DFT (LDA) predicts that cubic Ba2SnPbO6 [No. 225] (remark: doubtful: the cell and its end members may not have kept one structure) has an alloy formation enthalpy from the Pm-3m parent compounds BaSnO3 and BaPbO3 of 2.630 meV/atom.